Relaxed structures from a DFT study of interstitial H near the interface of amorphous HfO2 on monolayer MoS2

They can include metastable forms and reference structures, such as a clean host or a free molecule. Learned potentials proposed many of the starting structures, and made any amorphous part.

A periodic cell (H9Hf46Mo16O96S32, charge -1), relaxed in r2SCAN+rVV10:
199
Lattice="12.6898 0 0 0 10.9897 0 0 0 19.6023" pbc="T T T"
H 0.25 1.919 0.452
S 1.205 1.385 1.319
S 7.674 1.313 1.528
S 10.866 1.326 1.542
S 6.098 4.046 1.548
S 9.298 4.053 1.522
S 12.468 4.069 1.518
S 1.389 6.812 1.539
S 7.695 6.816 1.516
S 10.895 6.803 1.493
S 12.512 9.55 1.508
S 9.296 9.583 1.536
S 4.478 1.283 1.615
S 2.97 4.044 1.571
S 4.512 6.83 1.586
S 2.974 9.616 1.604
S 6.103 9.569 1.596
Mo 10.908 8.639 3.043
Mo 6.124 0.407 3.143
Mo 9.276 0.414 3.091
Mo 12.472 0.409 3.055
Mo 1.346 3.115 3.065
Mo 4.546 3.124 3.14
Mo 7.709 3.15 3.082
Mo 10.883 3.16 3.089
Mo 2.947 5.877 3.118
Mo 6.129 5.89 3.095
Mo 9.296 5.898 3.056
Mo 12.476 5.895 3.076
Mo 1.396 8.631 3.103
Mo 7.71 8.636 3.091
Mo 4.54 8.636 3.156
Mo 2.992 0.37 3.279
S 10.87 1.314 4.64
S 9.297 4.083 4.635
S 12.478 4.07 4.632
S 7.728 6.806 4.632
S 10.876 6.814 4.599
S 9.322 9.533 4.595
S 12.482 9.54 4.607
S 1.323 1.304 4.65
S 4.581 1.325 4.749
S 7.719 1.337 4.668
S 2.946 4.045 4.674
S 6.147 4.069 4.657
S 1.362 6.794 4.66
S 4.552 6.776 4.674
S 2.95 9.491 4.738
S 6.153 9.546 4.695
H 8.994 10.117 6.662
H 11.306 7.46 6.882
H 8.975 3.416 7.13
O 2.472 2.065 7.231
O 11.894 10.692 7.276
O 9.132 10.784 7.347
O 12.026 2.604 7.369
H 6.265 5.45 7.404
O 12.139 7.536 7.365
Hf 10.699 1.21 7.506
O 1.567 4.781 7.609
O 6.668 6.323 7.552
O 3.618 6.641 7.629
O 5.306 3.894 7.784
O 4.288 9.815 7.82
O 8.908 2.839 7.913
O 1.887 9.799 7.974
Hf 3.57 4.745 8.25
Hf 3.081 0.539 8.31
O 5.149 1.11 8.262
Hf 1.017 2.872 8.337
O 10.998 5.011 8.342
Hf 12.641 9.309 8.4
O 7.542 8.988 8.476
Hf 6.572 2.61 8.641
Hf 0.082 5.843 8.554
Hf 3.236 8.24 8.633
Hf 5.961 10.229 8.837
O 1.281 7.525 9.065
O 7.48 0.691 9.237
O 1.026 1.129 9.295
Hf 7.178 7.056 9.254
O 10.433 0.743 9.418
O 9.091 6.45 9.415
O 10.689 8.866 9.409
Hf 9.082 10.077 9.39
O 2.964 3.219 9.575
O 7.448 4.431 9.553
Hf 9.584 4.417 9.595
O 5.274 8.102 9.575
O 0.58 4.279 9.907
O 3.678 5.579 10.142
O 3.152 0.2 10.317
O 12.166 6.565 10.435
O 0.425 9.72 10.358
O 5.932 2.558 10.511
O 11.104 3.214 10.569
O 3.039 8.312 10.767
O 8.421 8.556 10.845
O 5.775 10.591 10.774
Hf 10.192 7.372 10.931
O 8.54 2.672 10.994
O 6.482 6.248 11.095
Hf 1.15 0.537 11.183
Hf 0.857 7.947 11.172
Hf 10.292 1.586 11.297
Hf 4.598 6.983 11.298
O 8.857 10.949 11.304
Hf 7.088 1.084 11.415
Hf 2.909 4.029 11.423
O 10.233 5.357 11.373
Hf 6.823 4.183 11.544
Hf 12.177 4.698 11.623
Hf 4.02 10.203 11.848
O 1.49 5.477 11.955
O 1.772 2.325 12.08
O 11.622 8.283 12.121
O 12.029 0.782 12.183
O 4.859 4.289 12.261
O 5.228 8.623 12.48
O 2.06 10.267 12.486
Hf 8.243 9.319 12.754
O 4.525 0.635 13.05
O 6.842 2.458 13.028
O 8.18 4.703 13.021
O 9.266 7.416 12.983
O 1.494 7.915 13.032
O 3.744 6.583 13.143
O 7.125 10.906 13.177
O 9.793 1.719 13.283
O 12.296 3.609 13.355
O 9.942 9.856 13.508
O 12.182 6.183 13.644
O 2.767 4.058 13.665
Hf 1.778 6.105 13.984
Hf 11.169 0.383 14.12
Hf 1.313 2.624 14.124
Hf 11.046 7.969 14.055
O 6.013 5.985 14.182
Hf 8.523 3.042 14.27
Hf 5.025 7.785 14.333
Hf 5.889 0.911 14.446
Hf 4.627 4.503 14.433
Hf 8.048 6.312 14.385
O 7.182 8.344 14.392
Hf 1.596 9.48 14.378
O 12.245 9.617 14.54
O 1.703 0.569 14.65
O 3.548 9.125 14.835
O 4.779 2.535 15.113
O 9.99 6.198 15.126
Hf 11.557 4.812 15.16
O 12.435 1.785 15.324
O 0.927 4.598 15.306
O 10.18 3.298 15.442
O 1.353 7.564 15.376
O 7.518 1.816 15.532
O 7.806 4.554 15.498
O 3.424 5.854 15.471
O 5.702 10.319 15.657
O 10.176 0.561 15.793
O 9.918 8.737 15.863
O 2.256 2.629 16.084
O 11.98 6.582 16.405
O 5.24 7.823 16.363
O 7.849 6.953 16.465
O 5.284 4.537 16.576
Hf 7.079 8.915 16.601
O 1.631 9.708 16.634
Hf 1.274 0.75 16.693
Hf 3.894 9.547 16.846
Hf 11.211 2.12 17.013
Hf 4.224 2.498 17.079
O 11.825 4.118 17.14
Hf 10.162 7.142 17.104
O 8.073 10.559 17.142
Hf 0.815 7.766 17.244
O 3.335 0.564 17.267
Hf 1.22 4.028 17.269
Hf 7.201 5.093 17.323
Hf 10.253 10.216 17.342
O 12.067 0.158 17.392
Hf 3.803 6.027 17.443
Hf 7.733 1.577 17.506
O 1.618 5.961 17.83
O 3.054 7.949 17.786
O 5.785 1.606 17.894
O 11.589 8.504 17.916
O 0.539 2.249 17.975
O 3.238 4.037 18.025
O 7.83 3.459 18.126
O 5.645 9.464 18.138
O 9.742 1.302 18.171
O 9.166 5.68 18.21
O 8.929 8.539 18.23
O 5.671 6.092 18.499
H 5.832 10.305 18.579
H 9.536 4.92 18.676
H 5.824 6.788 19.15
H 8.817 8.425 19.182

A periodic cell (H9Hf46Mo16O96S32, charge +1), relaxed in r2SCAN+rVV10:
199
Lattice="12.6898 0 0 0 10.9897 0 0 0 19.6023" pbc="T T T"
S 4.373 1.438 1.549
S 7.554 1.438 1.538
S 5.965 4.174 1.534
S 1.223 6.919 1.529
S 4.369 6.939 1.547
S 7.558 6.937 1.516
S 10.739 6.91 1.526
S 2.809 9.692 1.532
S 12.327 9.692 1.524
S 1.214 1.438 1.559
S 10.736 1.448 1.579
S 2.79 4.172 1.566
S 9.16 4.167 1.554
S 12.327 4.17 1.554
S 5.963 9.696 1.557
S 9.132 9.721 1.564
Mo 2.795 0.521 3.114
Mo 5.966 0.528 3.108
Mo 9.131 0.535 3.118
Mo 12.322 0.512 3.111
Mo 1.214 3.261 3.131
Mo 4.388 3.266 3.108
Mo 7.555 3.271 3.093
Mo 10.741 3.279 3.13
Mo 2.803 6.012 3.104
Mo 5.973 6.018 3.078
Mo 9.139 6.017 3.079
Mo 12.327 6.013 3.095
Mo 1.225 8.753 3.075
Mo 4.384 8.768 3.101
Mo 7.546 8.761 3.086
Mo 10.739 8.754 3.063
S 5.978 4.199 4.645
S 4.4 6.932 4.649
S 7.555 6.934 4.634
S 10.719 6.931 4.624
S 9.146 9.646 4.608
S 12.329 9.643 4.617
S 1.202 1.416 4.673
S 4.383 1.436 4.671
S 10.719 1.429 4.677
S 7.54 1.451 4.671
S 2.818 4.187 4.677
S 9.133 4.202 4.66
S 12.325 4.207 4.678
S 1.226 6.933 4.653
S 2.795 9.667 4.657
S 5.973 9.677 4.665
H 9.002 10.119 6.694
H 11.247 7.442 6.97
H 9.008 3.399 7.144
O 2.508 2.056 7.209
O 12.057 2.582 7.32
O 11.896 10.684 7.256
H 6.305 5.411 7.416
O 12.13 7.524 7.353
O 9.152 10.788 7.373
Hf 10.714 1.207 7.547
O 6.732 6.277 7.539
O 1.599 4.769 7.598
O 3.651 6.606 7.643
O 5.342 3.867 7.79
O 4.319 9.807 7.801
O 8.946 2.809 7.916
O 1.909 9.8 7.942
Hf 3.116 0.536 8.304
O 5.193 1.089 8.255
Hf 1.034 2.858 8.315
Hf 3.602 4.708 8.265
O 11.021 4.997 8.315
Hf 12.659 9.302 8.375
Hf 0.109 5.827 8.544
O 7.59 8.961 8.476
Hf 6.611 2.586 8.65
Hf 3.251 8.237 8.593
Hf 6 10.199 8.825
O 1.294 7.527 9.033
Hf 7.231 7.021 9.242
O 7.517 0.663 9.264
O 1.043 1.119 9.278
O 10.475 0.712 9.449
O 9.141 6.431 9.419
O 10.729 8.837 9.41
Hf 9.124 10.046 9.409
O 5.321 8.079 9.537
O 2.979 3.174 9.577
O 7.499 4.403 9.558
Hf 9.633 4.402 9.587
O 0.567 4.251 9.858
O 3.748 5.502 10.163
O 3.172 0.187 10.31
O 0.437 9.724 10.332
O 12.225 6.537 10.45
O 5.975 2.533 10.523
O 11.133 3.179 10.567
O 3.072 8.3 10.71
O 5.801 10.549 10.764
Hf 10.246 7.34 10.943
O 8.47 8.521 10.855
O 8.566 2.642 11.022
O 6.518 6.212 11.089
Hf 0.886 7.964 11.141
Hf 1.17 0.522 11.163
Hf 4.64 6.983 11.228
Hf 10.32 1.567 11.32
O 8.902 10.914 11.333
Hf 7.119 1.044 11.412
Hf 3.01 3.947 11.444
O 10.28 5.328 11.37
Hf 6.893 4.152 11.553
Hf 12.229 4.652 11.611
Hf 4.05 10.192 11.837
O 1.547 5.341 11.948
O 1.81 2.278 12.091
O 11.665 8.273 12.134
O 12.054 0.753 12.212
O 4.943 4.178 12.304
O 5.221 8.579 12.48
O 2.078 10.221 12.454
Hf 8.292 9.286 12.752
O 4.555 0.652 13.014
O 9.323 7.381 13.005
O 1.569 7.845 12.978
O 6.907 2.418 13.064
O 8.245 4.672 13.064
O 3.79 6.475 13.063
O 7.139 10.85 13.171
O 9.83 1.704 13.31
O 12.342 3.572 13.375
O 12.236 6.146 13.622
O 9.959 9.805 13.595
O 2.831 3.979 13.695
Hf 1.842 6.023 13.933
Hf 11.199 0.343 14.13
Hf 1.349 2.569 14.123
Hf 11.124 7.937 14.082
O 6.085 5.928 14.19
Hf 8.579 3.014 14.314
Hf 4.994 7.665 14.282
Hf 1.65 9.424 14.329
Hf 5.923 0.923 14.401
Hf 4.701 4.431 14.424
Hf 8.112 6.288 14.392
O 7.21 8.309 14.379
O 12.318 9.593 14.514
O 1.739 0.511 14.657
O 3.611 9.109 14.801
O 4.813 2.492 15.153
Hf 11.628 4.82 15.152
O 10.036 6.207 15.175
O 12.459 1.708 15.349
O 0.992 4.558 15.322
O 1.476 7.499 15.306
O 3.54 5.849 15.422
O 10.25 3.31 15.458
O 7.54 1.799 15.582
O 7.899 4.577 15.558
O 5.705 10.376 15.67
O 10.133 0.602 15.778
O 10.182 8.752 15.995
O 2.271 2.542 16.103
O 12.062 6.641 16.343
O 5.284 7.798 16.302
Hf 7.005 8.93 16.465
O 5.364 4.516 16.601
O 7.967 7.068 16.602
O 1.697 9.632 16.631
Hf 1.273 0.67 16.692
Hf 3.919 9.515 16.812
Hf 11.245 2.141 17.002
Hf 4.248 2.384 17.104
O 11.886 4.126 17.152
Hf 10.268 7.107 17.168
Hf 1.074 7.645 17.202
O 3.336 0.499 17.303
Hf 1.274 3.932 17.279
Hf 10.182 10.32 17.343
O 8.056 10.432 17.331
O 12.057 0.043 17.403
Hf 7.262 5.105 17.362
Hf 3.906 5.906 17.42
Hf 7.722 1.562 17.549
O 1.762 5.848 17.811
O 3.155 7.864 17.751
O 5.795 1.519 17.969
O 0.523 2.175 17.977
O 3.312 3.93 18.033
O 5.647 9.382 18.116
O 9.747 1.339 18.158
O 7.78 3.436 18.174
O 9.241 5.628 18.22
O 11.999 8.098 18.25
O 5.723 6.14 18.509
O 9.611 8.592 18.559
H 5.856 10.22 18.555
H 9.615 4.872 18.689
H 5.843 6.981 18.97
H 8.753 8.565 18.992
H 11.892 8.545 19.1

A periodic cell (H9Hf46Mo16O96S32, net moment 1 μB), relaxed in r2SCAN+rVV10:
199
Lattice="12.6898 0 0 0 10.9897 0 0 0 19.6023" pbc="T T T"
S 7.589 1.329 1.531
S 6.001 4.067 1.531
S 9.208 4.061 1.541
S 1.267 6.827 1.533
S 7.599 6.831 1.514
S 10.791 6.814 1.511
S 12.382 9.587 1.531
S 1.244 1.317 1.628
S 4.408 1.33 1.563
S 10.789 1.335 1.587
S 2.828 4.06 1.574
S 12.382 4.059 1.559
S 4.405 6.839 1.55
S 2.852 9.591 1.552
S 6.004 9.59 1.562
S 9.194 9.599 1.561
Mo 2.846 0.41 3.139
Mo 6.005 0.421 3.109
Mo 9.168 0.431 3.106
Mo 12.352 0.384 3.14
Mo 4.427 3.161 3.113
Mo 7.599 3.168 3.078
Mo 10.78 3.178 3.123
Mo 2.844 5.905 3.103
Mo 6.014 5.911 3.072
Mo 9.185 5.908 3.064
Mo 12.373 5.909 3.085
Mo 10.803 8.644 3.065
Mo 1.266 8.652 3.09
Mo 4.431 8.663 3.107
Mo 7.585 8.652 3.081
Mo 1.26 3.163 3.153
S 6.029 4.093 4.636
S 9.173 4.1 4.644
S 1.267 6.822 4.65
S 4.446 6.821 4.642
S 7.604 6.824 4.619
S 10.764 6.818 4.613
S 9.193 9.539 4.597
S 12.372 9.524 4.64
S 1.24 1.308 4.689
S 4.436 1.335 4.681
S 10.743 1.334 4.676
S 7.584 1.351 4.657
S 2.868 4.091 4.685
S 12.361 4.11 4.673
S 2.845 9.552 4.671
S 6.024 9.571 4.664
H 8.991 10.128 6.658
H 11.319 7.456 6.889
H 8.996 3.411 7.125
O 2.497 2.078 7.23
O 12.052 2.597 7.35
O 11.914 10.697 7.278
H 6.28 5.44 7.393
O 12.156 7.536 7.367
O 9.155 10.781 7.351
Hf 10.714 1.212 7.504
O 6.688 6.311 7.543
O 1.586 4.781 7.611
O 3.637 6.634 7.629
O 5.325 3.891 7.782
O 4.307 9.817 7.804
O 8.935 2.836 7.909
O 1.907 9.802 7.965
O 5.172 1.108 8.249
Hf 3.103 0.543 8.302
Hf 1.032 2.873 8.332
Hf 3.589 4.739 8.253
O 11.029 5.005 8.341
Hf 12.662 9.313 8.398
O 7.566 8.986 8.466
Hf 6.595 2.607 8.628
Hf 0.108 5.847 8.553
Hf 3.254 8.243 8.617
Hf 5.981 10.224 8.822
O 1.304 7.53 9.065
O 7.498 0.686 9.238
Hf 7.205 7.053 9.234
O 1.048 1.128 9.286
O 10.448 0.741 9.419
O 9.119 6.446 9.406
O 10.713 8.864 9.411
Hf 9.103 10.074 9.385
O 7.479 4.422 9.542
O 2.987 3.216 9.584
Hf 9.612 4.417 9.586
O 5.301 8.105 9.554
O 0.604 4.274 9.91
O 3.693 5.576 10.147
O 3.174 0.202 10.312
O 12.203 6.556 10.442
O 0.451 9.722 10.358
O 5.957 2.555 10.501
O 11.128 3.207 10.568
O 3.067 8.323 10.754
O 8.446 8.549 10.842
O 5.791 10.578 10.764
Hf 10.221 7.368 10.916
O 8.556 2.67 11.004
O 6.504 6.239 11.07
Hf 1.182 0.542 11.172
Hf 0.894 7.951 11.169
Hf 10.299 1.586 11.286
Hf 4.63 6.993 11.267
O 8.87 10.947 11.302
Hf 7.097 1.075 11.4
Hf 2.937 4.027 11.427
O 10.267 5.356 11.367
Hf 6.847 4.183 11.528
Hf 12.205 4.684 11.618
Hf 4.039 10.195 11.839
O 1.5 5.467 11.975
O 1.792 2.327 12.091
O 11.66 8.27 12.114
O 12.048 0.786 12.163
O 4.887 4.252 12.259
O 5.243 8.613 12.489
O 2.079 10.263 12.483
Hf 8.257 9.315 12.744
O 4.542 0.631 13.043
O 6.861 2.454 13.033
O 8.217 4.701 13.004
O 9.297 7.411 12.981
O 1.535 7.91 13.04
O 3.772 6.549 13.093
O 7.141 10.901 13.169
O 9.832 1.739 13.291
O 12.346 3.634 13.394
O 9.964 9.857 13.485
O 2.791 4.061 13.687
O 12.22 6.193 13.725
Hf 1.809 6.104 13.984
Hf 11.059 7.995 14.032
Hf 11.219 0.379 14.071
Hf 1.339 2.627 14.133
O 6.075 5.971 14.133
Hf 8.526 3.04 14.234
Hf 5.024 7.729 14.318
Hf 5.903 0.904 14.433
Hf 4.671 4.504 14.414
Hf 8.104 6.308 14.384
O 7.213 8.329 14.394
Hf 1.616 9.486 14.374
O 12.273 9.641 14.513
O 1.74 0.573 14.645
O 3.551 9.071 14.84
O 4.802 2.534 15.122
Hf 11.643 4.839 15.224
O 10.085 6.24 15.158
O 12.448 1.748 15.337
O 10.218 3.356 15.429
O 0.997 4.632 15.371
O 3.503 5.939 15.424
O 1.248 7.554 15.392
O 7.543 1.805 15.534
O 7.896 4.561 15.481
O 5.723 10.302 15.64
O 10.195 0.497 15.756
O 10.013 8.723 15.86
O 2.247 2.626 16.096
O 5.27 7.779 16.356
O 5.382 4.593 16.503
O 7.916 6.95 16.478
Hf 7.099 8.883 16.559
O 1.629 9.727 16.623
Hf 1.295 0.74 16.688
O 12.025 6.329 16.733
Hf 3.942 9.558 16.82
Hf 11.007 2.096 16.895
Hf 4.232 2.468 17.072
Hf 10.224 7.136 17.136
O 8.117 10.496 17.102
O 3.399 0.533 17.179
O 12.033 3.779 17.275
Hf 1.351 4.069 17.336
Hf 7.272 5.064 17.311
Hf 0.892 7.751 17.279
Hf 10.305 10.202 17.345
Hf 3.934 6.085 17.408
O 12.1 0.39 17.521
Hf 7.686 1.505 17.508
O 1.777 5.961 17.843
O 3.081 7.986 17.773
O 11.706 8.583 17.826
O 5.767 1.594 17.942
O 7.911 3.395 18.047
O 3.393 4.091 17.969
O 5.683 9.42 18.113
O 9.688 1.221 18.157
O 9.227 5.65 18.208
O 1.341 2.172 18.314
O 9.084 8.549 18.279
O 5.773 6.077 18.501
H 5.872 10.218 18.624
H 9.591 4.931 18.738
H 0.972 1.924 19.175
H 5.957 6.718 19.198
H 8.982 8.491 19.238

A periodic cell (H9Hf46Mo16O96S32, charge -1), relaxed in r2SCAN+rVV10:
199
Lattice="12.6898 0 0 0 10.9897 0 0 0 19.6023" pbc="T T T"
S 7.529 1.393 1.389
S 1.256 1.364 1.543
S 4.407 1.375 1.549
S 5.996 4.109 1.531
S 9.194 4.079 1.543
S 12.348 4.073 1.545
S 1.257 6.837 1.523
S 10.773 6.811 1.502
S 4.407 6.885 1.545
S 7.601 6.88 1.509
S 2.861 9.622 1.528
S 12.395 9.6 1.528
S 10.746 1.316 1.616
S 2.817 4.103 1.56
S 6.023 9.639 1.555
S 9.226 9.678 1.593
Mo 12.418 0.401 3.109
Mo 2.824 0.455 3.108
Mo 6.049 0.51 3.097
Mo 8.961 0.579 3.107
Mo 7.571 3.137 3.077
Mo 1.243 3.182 3.124
Mo 4.413 3.207 3.1
Mo 10.769 3.183 3.123
Mo 2.84 5.941 3.095
Mo 9.168 5.943 3.071
Mo 12.352 5.92 3.084
Mo 6.017 5.963 3.07
Mo 10.85 8.624 3.069
Mo 1.283 8.669 3.075
Mo 4.432 8.714 3.096
Mo 7.604 8.698 3.079
S 6.016 4.132 4.626
S 9.156 4.11 4.65
S 1.262 6.843 4.644
S 10.754 6.824 4.635
S 4.443 6.87 4.636
S 7.601 6.877 4.626
S 9.222 9.626 4.567
S 12.402 9.555 4.623
S 1.245 1.349 4.677
S 10.72 1.307 4.655
S 4.423 1.375 4.654
S 2.849 4.122 4.67
S 12.347 4.114 4.666
S 2.85 9.597 4.653
S 6.034 9.627 4.657
S 7.504 1.433 4.79
H 8.993 10.114 6.636
H 11.368 7.448 6.819
H 8.966 3.39 7.116
O 2.512 2.082 7.25
O 11.927 10.701 7.279
O 12.036 2.594 7.375
H 6.288 5.426 7.388
O 12.17 7.532 7.356
O 9.167 10.733 7.363
Hf 10.702 1.2 7.46
O 1.588 4.77 7.616
O 6.696 6.29 7.561
O 3.644 6.609 7.661
O 5.332 3.872 7.804
O 4.315 9.808 7.819
O 8.925 2.838 7.92
O 1.912 9.8 7.973
Hf 3.114 0.541 8.31
O 5.182 1.096 8.272
Hf 1.023 2.864 8.335
Hf 3.591 4.709 8.262
O 11.026 5.007 8.335
Hf 12.663 9.307 8.382
Hf 0.108 5.84 8.546
O 7.575 8.957 8.491
Hf 6.609 2.59 8.631
Hf 3.254 8.237 8.614
Hf 5.997 10.207 8.826
O 1.301 7.523 9.064
O 7.511 0.664 9.25
O 1.052 1.123 9.296
Hf 7.217 7.022 9.252
O 10.438 0.739 9.401
O 9.132 6.434 9.42
O 10.731 8.845 9.422
Hf 9.122 10.052 9.383
O 2.984 3.193 9.601
O 7.486 4.421 9.564
Hf 9.621 4.402 9.579
O 5.31 8.082 9.56
O 0.583 4.265 9.888
O 3.729 5.53 10.168
O 3.179 0.198 10.321
O 0.445 9.723 10.35
O 5.979 2.537 10.517
O 12.209 6.547 10.451
O 11.133 3.194 10.568
O 3.07 8.311 10.739
O 5.804 10.559 10.77
Hf 10.233 7.35 10.941
O 8.463 8.527 10.859
O 8.566 2.65 11.002
O 6.511 6.222 11.106
Hf 1.176 0.528 11.175
Hf 0.882 7.958 11.156
Hf 10.316 1.566 11.282
Hf 4.634 6.986 11.254
O 8.896 10.919 11.319
Hf 7.121 1.055 11.408
Hf 2.981 3.986 11.446
O 10.268 5.336 11.375
Hf 6.878 4.156 11.551
Hf 12.214 4.67 11.613
Hf 4.053 10.199 11.844
O 1.529 5.4 11.961
O 1.802 2.297 12.1
O 11.656 8.276 12.137
O 12.048 0.765 12.191
O 4.922 4.204 12.297
O 5.234 8.598 12.489
O 2.087 10.244 12.475
Hf 8.278 9.295 12.753
O 4.56 0.641 13.038
O 9.312 7.394 13.009
O 1.556 7.876 13.002
O 6.9 2.424 13.055
O 8.229 4.676 13.055
O 3.784 6.511 13.092
O 7.148 10.872 13.178
O 9.825 1.72 13.282
O 12.338 3.602 13.378
O 9.953 9.823 13.574
O 2.808 4.016 13.696
O 12.228 6.178 13.651
Hf 1.827 6.058 13.957
Hf 11.188 0.369 14.113
Hf 1.337 2.596 14.129
Hf 11.104 7.96 14.082
O 6.069 5.951 14.186
Hf 8.565 3.018 14.311
Hf 5.014 7.709 14.307
Hf 1.637 9.449 14.35
Hf 5.929 0.92 14.429
Hf 4.68 4.464 14.429
Hf 8.096 6.298 14.394
O 7.207 8.324 14.393
O 12.301 9.616 14.509
O 1.728 0.535 14.659
O 3.59 9.109 14.823
O 4.796 2.508 15.128
Hf 11.614 4.839 15.168
O 10.03 6.22 15.172
O 12.447 1.734 15.336
O 0.978 4.588 15.335
O 1.429 7.526 15.336
O 10.241 3.323 15.444
O 3.51 5.871 15.439
O 7.878 4.572 15.539
O 7.524 1.827 15.594
O 5.704 10.342 15.66
O 10.131 0.615 15.756
O 10.143 8.763 15.977
O 2.25 2.574 16.1
O 5.277 7.805 16.327
O 12.033 6.646 16.404
O 7.942 7.024 16.528
Hf 7.027 8.922 16.542
O 5.338 4.535 16.574
O 1.672 9.66 16.641
Hf 1.258 0.696 16.694
Hf 3.918 9.539 16.828
Hf 11.23 2.153 17.001
Hf 4.224 2.429 17.082
O 11.869 4.136 17.152
Hf 10.213 7.119 17.164
Hf 1.024 7.681 17.232
O 8.034 10.528 17.206
O 3.325 0.525 17.277
Hf 1.255 3.962 17.293
Hf 7.243 5.114 17.349
Hf 10.152 10.344 17.328
O 12.033 0.075 17.381
Hf 3.883 5.949 17.435
Hf 7.691 1.591 17.588
O 1.732 5.885 17.818
O 3.126 7.895 17.752
O 5.754 1.561 17.933
O 0.512 2.194 17.969
O 3.289 3.972 18.019
O 9.736 1.349 18.137
O 5.643 9.406 18.122
O 7.784 3.467 18.166
O 9.205 5.653 18.226
O 11.91 8.22 18.236
O 9.301 8.604 18.366
O 5.714 6.107 18.497
H 5.845 10.188 18.655
H 9.539 4.952 18.802
H 11.891 8.618 19.122
H 5.847 6.768 19.189
H 9.141 8.603 19.324
